Calculations on the (110) facet of AuNb₃ (P4/mmm, No. 123) (9.5 Å thin film) with r2SCAN+SOC (remark: doubtful) yield a density of states within about 0.2 eV of the Fermi level of 0.945 states/eV per atom.
Calculations on the (010) facet of Ni₆CoFe₃ (P2₁/m, No. 11) (8.0 Å thin film) with WC yield a density of states within about 0.2 eV of the Fermi level of 0.963 states/eV per atom, a spin polarisation near the Fermi level of -64.32 % and a largest spin moment on one atom of 2.992 μB.
Calculations on the (110) facet of ZnRhRuTi (P4mm, No. 99) (6.5 Å thin film) with DFT (PBEsol) yield a density of states within about 0.2 eV of the Fermi level of 0.766 states/eV per atom.
With rev-vdW-DF2, we obtain for the (10-10) surface of ZrIrP (P-62m) (11.0 Å film) a density of states within about 0.2 eV of the Fermi level of 0.465 states/eV per atom.